Calculations on the reaction SiHCl3(g) → SiHCl2* + Cl* (dissociative adsorption) at the two atoms of one dimer (bare Si and bare Si) on otherwise Br-saturated Si(001)(2×1) (A = 2.36 nm² per surface cell) with HSE06-D3(BJ)//r2SCAN+rVV10 (remark: not checked against measurements) yield an adsorption energy before reaction (negative if bound) of -0.78 eV and a reaction energy (from the separated reactants to the product) of -2.20 eV.
With rev-vdW-DF2//r2SCAN+rVV10, we obtain for the etch step (*O)SiF3 + HCl(g) → *OH + SiClF3(g) (HCl breaking the last Si-O back bond; once the site has reacted with 2 HF) on OH-covered amorphous SiO2 (4.1 nm⁻²) (Si site, starting bonds (Å): F 1.57, F 1.57, F 1.57, O 1.59, cell 1.45 nm²) (remark: not checked against measurements; one patch of a glass that a learned potential made; one site of one small amorphous model; the surface is metastable, as it has a lower form) an adsorption energy before reaction (negative if bound) of -0.57 eV, a reaction energy (from the separated reactants to the separated products) of 0.62 eV, a reaction energy (from the separated reactants to the separated products, at the best site found) of 0.40 eV and a reaction energy (from the separated reactants to the adsorbed products, before desorption) of 0.32 eV.